Computed values

Formula & Space group & System & Theory & Remark & Result \\
\hline
Mg6ZrO8 & Fm-3m & Mg on Zr's site & r2SCAN with HSE06 band edges & further charges may be stable; The perfect crystal gains by a distortion that a defect or a carrier set off in another calculation, so it is probably unstable at 0 K, and these numbers are for the undistorted form & zero-phonon line for electron capture in charge state -1 3.89 eV; relaxation energy for electron capture in charge state -1 1.29 eV; mean energy of the phonons coupled to electron capture by a center of charge -1 64 meV; lower limit on the Huang–Rhys factor for electron capture by a center of charge -1 20.2; classical electron capture barrier for charge state -1 1.31 eV; luminescence band maximum for radiative capture of an electron by the defect with charge -1 2.60 eV \\
skutterudite Co2Ge3Te3 & R-3 & N on Te's site, site 18f at 0.05 0.6 0.6 & r2SCAN with HSE06 band edges & further charges may be stable & E_ZPL (hole capture, initial charge -1) 0.64 eV; relaxation energy for hole capture in charge state -1 0.60 eV; mean energy of the phonons coupled to hole capture by a centre of charge -1 11 meV; lower limit of the Huang-Rhys parameter for hole capture at q = -1 55.0; classical activation barrier to radiationless hole capture at a centre of charge -1 0.00 eV \\
K3VO3S & #11 & S_O defect, 2e Wyckoff site, (x, y, z) = (0.69, 0.25, 0.52) & r2SCAN with HSE06 band edges & further charges may be stable & zero-phonon line for electron capture in charge state +1 3.53 eV; relaxation energy for electron capture in charge state +1 0.84 eV; mean energy of the phonons coupled to electron capture by a center of charge +1 40 meV; lower limit on the Huang–Rhys factor for electron capture by a center of charge +1 21.0; classical electron capture barrier for charge state +1 2.16 eV; luminescence band maximum for radiative capture of an electron by the defect with charge +1 2.69 eV \\
Ba2Zr7O16 & #148 & v_Ba defect & r2SCAN with HSE06 band edges & - & zero-phonon line for electron capture in charge state +1 4.05 eV; relaxation energy for electron capture in charge state +1 1.40 eV; mean energy of the phonons coupled to electron capture by a center of charge +1 80 meV; lower limit on the Huang–Rhys factor for electron capture by a center of charge +1 17.5; classical electron capture barrier for charge state +1 1.25 eV; luminescence band maximum for radiative capture of an electron by the defect with charge +1 2.64 eV \\